{"compound": "TaCuSi", "space_group": "Pnma", "method": "r2SCAN meta-GGA", "magnetic moment [μB/atom]": 0.00}
{"compound": "Cu2MgSnS4", "space_group": "Pmn21", "method": "r2SCAN meta-GGA", "ε_elec from r2SCAN": 7.55}
{"compound": "CdMnTeO6", "space_group": "P312", "method": "r²SCAN+U", "K_0 [GPa]": 135}
{"compound": "Sr2Rh3Sn", "space_group": "R-3m", "method": "r2SCAN meta-GGA", "magnetic moment [μB/atom]": 0.00}
{"compound": "Gd3GaO6 (1 1 0) surface", "space_group": "Cmc21", "method": "r2SCAN meta-GGA", "r²SCAN adsorption energy E_ads of molecularly adsorbed H2 [eV]": -0.13}
{"compound": "NdScSb", "space_group": "I4/mmm", "method": "r2SCAN meta-GGA", "remark": "4f moments left out", "largest local moment [Bohr magnetons]": 0.53, "saturation magnetization [T]": 0.00, "magnitude of the spin polarisation P at the Fermi energy [%]": 0.00, "energy gain of the FM state over the most stable alternative spin configuration [meV per magnetic atom]": -9}
{"compound": "HfZr3", "space_group": "P63/mmc", "system": "(20-21) surface", "method": "r2SCAN meta-GGA", "remark": "on (20−21), with the saddle 0.48 eV below the gas", "r2SCAN activation energy for H2 dissociation from the gas phase [eV]": 0}
{"compound": "In3SbSe2", "space_group": "Immm", "method": "r2SCAN meta-GGA", "V/N [A^3/atom]": 26.2}
{"compound": "HoH2I", "space_group": "R-3m", "method": "the study of doping limits (r²SCAN+rVV10, against HSE06's band edges)", "n-type doping limit below the conduction band minimum [eV]": -0.24, "E_pin(p-type) − E_VBM [eV]": 0.54, "minimum of the electron and hole doping limits [eV]": -0.24}
{"compound": "NdMg2Ga4 (0 1 5) surface", "space_group": "Immm", "method": "r2SCAN meta-GGA", "work function Φ [eV]": 3.87}
{"compound": "Hf3As4", "space_group": "I-43d", "method": "r²SCAN+rVV10", "ρ_calc [g cm⁻³]": 10.51, "energy above the convex hull of competing phases [meV/atom]": 116, "E_coh [eV/atom]": 5.55, "DOS at E_F [per eV per atom]": 0.10}
{"compound": "La16MgNi7Ir8O48", "space_group": "P-1", "method": "r²SCAN+U", "formation energy from the elements [eV/atom]": -2.53}
{"compound": "Ba3SrTi4O12", "space_group": "I4mm", "method": "r²SCAN+rVV10", "vertical energy gap from the conduction band edge to the next band up [eV]": 0.30, "smallest separation ΔE_min to the next band for near-edge hole states [eV]": 0.10, "effective hole mass m_h* along the direction of smallest mass [m₀]": 1.04, "energy separation between the VBM and the opposite-spin valence band edge [eV]": 0.00, "energy separation between the highest and second-highest valence bands at the VBM k-point [eV]": 0.18}
{"compound": "Li16Ta15SbO48", "space_group": "Cm", "method": "r²SCANh", "magnetic moment [μB/atom]": 0.00}
{"compound": "anorpiment (As2S3)", "method": "r²SCAN+rVV10", "S vacancy formation energy E_vac at the surface [eV]": 0.75}
{"compound": "Ag2CdSiTe4", "space_group": "I-42m", "method": "HSE06 hybrid DFT", "theoretical smallest direct gap [eV]": 1.07}
{"compound": "HoPt3", "space_group": "Pm-3m", "method": "r²SCAN with the RPA's correction", "average vacancy-set energy with RPA correction [eV]": 1.94}
{"compound": "Pr2Ni5B4", "space_group": "C2/m", "method": "r2SCAN meta-GGA", "V/N [A^3/atom]": 12.5}
{"compound": "Al2GeO5", "space_group": "Pnnm", "system": "Fe_{i} center", "method": "r2SCAN meta-GGA", "remark": "with one Ge atom pushed out of its site", "partial atomic volume of a single added Fe atom [Å^3]": 6.9}
{"compound": "Ce2Ni2In", "space_group": "P4/mbm", "method": "r2SCAN meta-GGA", "shear modulus of elasticity [GPa]": 33, "Young's modulus [GPa]": 89}
{"compound": "Ca2Sb2S5", "space_group": "P21/c", "method": "DD-RSH-CAM with spin-orbit coupling", "theoretical energy band gap [eV]": 2.32}
{"compound": "defect chalcopyrite HgGa2Te4 (1 0 1) surface", "space_group": "I-4", "method": "r²SCAN+rVV10", "specific surface energy [J m⁻²]": 0.44}
{"compound": "Be2GeSiN4 (1 1 0) surface", "space_group": "I-4", "method": "r²SCAN+rVV10", "semilocal EA [eV]": 2.85, "ionization energy (IE) calculated with a semilocal XC functional [eV]": 6.85}
{"compound": "Hf3Al (20-21) surface", "space_group": "P63/mmc", "method": "r2SCAN meta-GGA", "work function Φ [eV]": 4.03}